Simulation summary

Crystal  Symmetry  Case  Functional  Remark  Electron affinity [eV]  observed
Al3NP2(11-20) slab  P3m1, no. 156  7.2 Å thin film  PBEsol  -  4.04  -
ordered Cd0.8Zn0.2Te(11-20) slab  R3m, no. 160  6.8 Å thin film  r²SCAN  -  3.57  -
CaZn2Sb2(11-20) slab  P-3m1, no. 164  4.5 Å thin film  PBEsol  -  3.10  -
HfGeO4  I41/a  (001) surface, 7.9 Å film  PBE  -  4.12  -
PbCdTe2  R-3m  (11-20) surface, 9.0 Å film  PBE  -  4.06  -
cadmium(II) telluride(110) slab  -  9.2 Å thin film  HSE06@PBE  -  3.50  CdTe (zinc blende, F-43m): electron affinity 4.3 eV
As4TeSe5  -  sheet  PBEsol  doubtful  3.76  -
Ge2PBr  Pmn21  sheet, 1 layer  r²SCAN  -  4.25  -